PBEsol run on Ru4Ga in I4/m finished: volume = 13.5 Å3/atom
SevenNet-0 (machine-learned potential) run on ZrTi3Co4Ni4Zn4 in I222 (remark: doubtful: it relaxed to a cell whose proportions differ from the given one's by over 8%) finished: shear modulus (VRH average) = 26.64 GPa, polycrystalline Young's modulus (Hill) = 75.83 GPa, highest zone-center phonon frequency of the computed cell = 237.6 1/cm, energy of mixing ΔE_mix (reference states: TiCoNiZn and ZrCoNiZn, both in space group I-4m2) = -5.965 meV/atom, ν_VRH = 0.423, isotropic aggregate V_P = 5.058 km/s
PET-OMat-S (machine-learned potential) run on Pt4Ti3PdSi2Ge2 in I4mm finished: heat of formation = -0.65 eV/atom
HSE06 run on Au2Cu (0 0 1) in I4/mmm, 11.0 Å film finished: E_vac − E_F = 4.92 eV
rVV10 run on ZrCl2I2 in P2/c, neutral interstitial Cu (Cu_i), 30-atom cell finished: calculated highest occupied to lowest unoccupied eigenvalue gap = 0.000 eV
DD-RSH-CAM run on CdZn5S4Se2 in Pm finished: calculated maximum gap around the Fermi energy = 3.196 eV, calculated highest occupied to lowest unoccupied eigenvalue gap = 3.196 eV
r2SCAN run on SrInSnH in P3m1 finished: volume = 24.8 Å3/atom
r2SCAN run on stannous monofluorophosphate in P2_1/c, ultrathin sheet, 2 layers finished: CBM depth below vacuum = 2.69 eV
r2SCAN run on La2YSb2 (1 0 1) in P4/mbm, 7.7 Å film (remark: doubtful: it includes the strain energy of another functional's geometry) finished: surface energy per unit area = 1.15 J/m2
PBEsol run on Ti4CP2N in P-3m1 finished: heat of formation = -1.35 eV/atom
LDA run on PdN2O6 in P2_1/c, ultrathin sheet, 1 layer finished: E_vac − E_VBM = 7.26 eV
rVV10 run on InBi4Se7 in P-3m1, neutral Bi vacancy (V_Bi) (site 2 of 2), 36-atom cell (remark: doubtful: the average over energy may be far from the value at the Fermi level itself, and can even change the other way) finished: electronic density of states near the Fermi level (within about 0.4 eV) = 0.497 states/eV per atom